Simulation summary

compound, space group, case, functional, remark, substitution energy E_sub [eV]
trigonal ordered HgS0.25Se0.75, "P3m1, #156", "arsenic-for-sulfur substitution (As_S), on 1 of 4 sublattice sites", r2SCAN, -, 1.14
InAl2As3, Pmn21, "Ga substituting for In, 1 in 4", PBEsol, -, -0.26
CaScZn4, F-43m, "Hg substituting for Zn, 1 in 16", PBEsol, -, -0.09
YRhH6, R-3m, "Sr substituting for Y, 1 in 8", PBEsol, -, 1.64
rhombohedral Co3GaAl3, "R-3m, #166", "indium-for-gallium substitution (In_Ga), on 1 of 4 sublattice sites", HSE06, doubtful: it includes the strain energy of another functional's geometry, 1.08
L12 TaCo3, -, "sodium-for-tantalum substitution (Na_Ta), on 1 of 8 sublattice sites", HSE06, -, 5.07
cubic Nb6RuAu, "Pm-3, #200", "silver-for-ruthenium substitution (Ag_Ru), on 1 of 4 sublattice sites", r2SCAN, -, 1.83
monoclinic Rb2SiS3, "C2/m, #12", "cesium-for-rubidium substitution (Cs_Rb) (5-fold site), on 1 of 12 sublattice sites", PET-OMat-S (machine-learned potential), -, -0.09
tetragonal Hf4IrAs, "P4/mcc, #124", "phosphorus-for-arsenic substitution (P_As), on 1 of 4 sublattice sites", PET-OMAD-S (machine-learned potential), -, -0.64
Zn8SeTe7, Pmm2, "Cu substituting for Zn (site 5 of 6), 1 in 16", PBEsol, -, 1.06
Heusler MnCo2Sn, -, "tantalum-for-tin substitution (Ta_Sn), on 1 of 8 sublattice sites", AM05, doubtful: it includes the strain energy of another functional's geometry, -0.23
α-rhombohedral B, -, "substitutional cobalt atom (Co_B) (7-fold site), on 1 of 48 sublattice sites", PET-OMat-S (machine-learned potential), -, 1.55
monoclinic PtCuTe4, "P2/m, #10", "cobalt-for-copper substitution (Co_Cu), on 1 of 8 sublattice sites", PBEsol, -, -0.57
cubic Nb6RhAu, "Pm-3, #200", "cadmium-for-gold substitution (Cd_Au), on 1 of 4 sublattice sites", r2SCAN+SOC, -, 1.19
AgAlO2, P63/mmc, "Co substituting for Al, 1 in 8", PBEsol, -, 4.84
tetragonal Zr3Ge2, "P4/mbm, #127", "niobium-for-zirconium substitution (Nb_Zr) (4-fold site), on 1 of 18 sublattice sites", r2SCAN+D3(BJ), -, 0.45